DFT results

[DFT (LDA)] SiTe (C2), 2D sheet, 3-layer stack: electron affinity (EA) = 3.82 eV
[r²SCAN+rVV10] NaTl2CrCl6 (P-3m1), (10-10)-oriented surface, film thickness 11.9 Å: electron affinity (EA) = 4.12 eV
[DFT-r2SCAN] Y2Sc4Sn3O2 (I4/mmm), (101) surface, 8.5 Å film: electron affinity (EA) = 2.87 eV
[HSEsol] MgCd2Se3 (P-3m1), (10-10) surface, 3.4 Å film: electron affinity (EA) = 4.28 eV